Calculations on the (110) surface of Mg2ZnS2Se (Cmc21) (18.0 Å film) with PBEsol yield an ionization potential of 6.38 eV.
With MS-B86bl, we obtain for the (110) AgBaS2ScSe surface (No. 63) (3.8 Å thick film) an ionization potential of 4.29 eV.
With PBEsol+D3(BJ), we obtain for the (11-20) surface of KBr3 (R-3m) (10.6 Å film) an ionization potential of 5.94 eV.
With vdW-DF3-opt2, we obtain for the (10-10) F6MgZn2 surface (No. 162) (4.4 Å thick film) an ionization potential of 8.09 eV.
With WC, we obtain for the (100) CdMgO6Zn4 surface (No. 12) (13.0 Å thick film) an ionization potential of 5.45 eV.
Calculations on a 2D slab of antimony(III) telluride (Sb2Te3) (No. 164) (2-layer-thick film) with rVV10 yield an ionization potential of 4.98 eV.
With mBEEF, we obtain for the (001) surface of SrAg2GeS4 (I222) (11.4 Å film) an ionization potential of 5.36 eV.
Calculations on the (11-20) HgInPSe surface (No. 160) (10.5 Å thick film) with PBEsol yield an ionization potential of 5.30 eV.
Calculations on the (11-20) ordered AlP0.2Sb0.8 surface (No. 160) (4.3 Å thick film) with LDA yield an ionization potential of 5.35 eV.
Calculations on the (11-20) surface of InAl3As4 (P3m1) (10.2 Å film) with r2SCAN yield an ionization potential of 5.48 eV.
Calculations on the (11-20) BiBr6CsGe surface (No. 149) (7.3 Å thick film) with HSE06 yield an ionization potential of 7.08 eV.
With HSE12s, we obtain for the (110) Ag2GeS2Se surface (No. 36) (6.0 Å thick film) an ionization potential of 6.54 eV.
With r2SCAN, we obtain for a 2D slab of ordered Sn0.5Ge0.5Sb2Te4 (No. 12) (1 layer thick) an ionization potential of 4.78 eV.
Calculations on the (010) O6SnSr2Zr surface (No. 14) (8.7 Å thick film) with r2SCAN+D3(BJ)-ATM yield an ionization potential of 6.16 eV.
Calculations on a sheet of PbI2 (P3m1) (2 layers) with r2SCAN yield an ionization potential of 6.54 eV.
Calculations on the (100) Cd2MgS3 surface (No. 36) (12.2 Å thick film) with r2SCAN+D3(BJ) yield an ionization potential of 6.63 eV.
Calculations on the (100) Ag2BaGeS4 surface (No. 23) (10.0 Å thick film) with r2SCAN (remark: doubtful: a label or description may not fit the structure that was computed) yield an ionization potential of 5.31 eV.
With HSE06, we obtain for the (11-20) surface of MgCd4S2Te3 (R3m) (6.6 Å film) an ionization potential of 6.04 eV.
Calculations on a slab model of the (11-20) surface of Cl2CuK (about 10 Å thick, orientation given in the ordered crystal's axes, with cesium in place of the outermost potassium) with HISS yield an ionization potential of 6.62 eV.
With LDA, we obtain for the (010) surface of Pb4S3Se (P21/m) (10.5 Å film) an ionization potential of 4.84 eV.
With LDA, we obtain for the (010) face of calcium peroxide (CaO2) (No. 15) (5.3 Å thick film) an ionization potential of 3.39 eV.
Calculations on substitutional Br on the O site (site 1 of 3) in a sheet of arsenic dioxide (AsO2) (1 of 16 replaced) with PBEsol (remark: doubtful) yield an ionization potential of 6.32 eV.
Calculations on a 2D slab of Sb5ScSe3Te6 (No. 8) (1 layer thick) with r2SCAN+D3(BJ) (remark: doubtful) yield an ionization potential of 5.26 eV.
Calculations on the (100) BiK3O4 surface (No. 2) (12.1 Å thick film) with PBEsol yield an ionization potential of 4.37 eV.
Calculations on the (11-20) face of yttrium fluoroselenide (YSeF) (No. 194) (3.9 Å thick film) with r2SCAN+SOC yield an ionization potential of 6.72 eV.
With r2SCAN+SOC, we obtain for the (010) HKSn surface (No. 11) (13.7 Å thick film) an ionization potential of 2.88 eV.
With r2SCAN+rVV10, we obtain for the (100) surface of Ga5As2Sb3 (I-4m2) (6.3 Å film) an ionization potential of 4.78 eV.
Calculations on a sheet of W2S3Te (Cm) (1 layer) with HSE06+D3(BJ) (remark: doubtful) yield an ionization potential of 6.23 eV.
Calculations on the (110) surface of NaBH3 (P-1) (11.2 Å film) with TM yield an ionization potential of 5.09 eV.
With LDA, we obtain for the (11-20) Na2O2Sr surface (No. 164) (11.2 Å thick film) an ionization potential of 3.50 eV.
Calculations on the (110) surface of GaTaO4 (C2/m) (3.6 Å film) with HSE12s yield an ionization potential of 8.65 eV.
With HISS, we obtain for the (100) CuK2NbSe4 surface (No. 70) (7.1 Å thick film) an ionization potential of 3.99 eV.